Calculated properties

trigonal magnesium beryllium arsenide (MgBe2As2) (space group No. 164) was studied in r²SCAN, where its mean on site force constant (Mg) equals 58 N/m, its mean on site force constant (Be) equals 93 N/m and its mean on site force constant (As) equals 152 N/m.

monoclinic Ba1 C1 F1 (space group No. 12) was studied in r²SCAN, where its mean on site force constant (Ba) equals 95 N/m, its mean on site force constant (C) equals 458 N/m and its mean on site force constant (F) equals 51 N/m.